DFT results

Compound & Case & Theory & Largest Cl-Ge-N angle [degrees] \\
\hline
gaseous GeCl3(NEtMe)⁻ & doublet, anion of: trichloro(ethylmethylamino)germane & ωB97X-D3(BJ) & 103 \\